| Formula | Space group | Case | Functional | Remark | Result |
|---|---|---|---|---|---|
| MgIn2 | P-62m | - | LDA | doubtful | density of states within about 0.2 eV of the Fermi level 0.464 states/eV per atom |
| LiSnAs | R-3m | neutral Sn vacancy, 24-atom cell, from the pure elements | PBEsol+D3 | doubtful: it includes the strain energy of another functional's geometry | formation energy 1.92 eV |